First-principles data

Compound, Symmetry, Functional, Energy of formation [eV per atom]
NaRhSi2O6, C2/c, r2SCAN, -2.35
Zr2O3Se, P21, r2SCAN, -3.06
Mg2Ir5ZnB2, P4/mbm, r2SCAN, -0.51
V2Mo2O11, P21/m, r2SCAN, -2.23
Nb3Fe3Al2, R-3m, r2SCAN, -0.22
FeGa7N8, P3m1, r2SCAN, -0.54
RbAuSe, Cmcm, r²SCAN+rVV10, -0.82
Pb3Hf2O10, Pbcn, r2SCAN, -2.08
inverse trirutile Cr2WO6, -, r2SCAN, -2.40
ordered K0.5Na0.5CuSe, P-3m1, HSE06, -0.81
ScCo3B, Pm-3m, r2SCAN, -0.27
Rb4Ni11O24, P-1, r²SCAN+U, -0.96
Nb5Se8, P63/mmc, r²SCAN+rVV10, -1.05
Bi7As9O23, P1, r²SCAN+rVV10, -1.33
Sc3Ni6Si2, Im-3m, PBEsol, -0.75
Sr2Cd2Bi3, C2/m, r²SCAN+rVV10, -0.66